r²SCAN predicts that an extra Y atom in organosilicate glass (SiCOH), CH2 bridge fraction 25% (charge state +2, averaged over the lowest-energy site in each cell) (remark: this method missed its lab check; the glass is a bond-switching model) has a shortest Y–X distance (X = any atom) of 2.35 angstrom.